Calculated properties

At the ωB97M-V//ωB97X-D3(BJ) level, gaseous Ti(NHMe)(NMe2)2 (name: bis(dimethylamido)(methylamido)titanium) (remark: not checked against measurements) shows an adiabatic ionization potential of 5.83 eV. According to CCSD(T)//ωB97X-D3(BJ), gaseous Ta(NMe2)2 (name: bis(dimethylamido)tantalum) (remark: not checked against measurements; a ground state's spin is unsure) has an adiabatic ionization potential of 5.81 eV.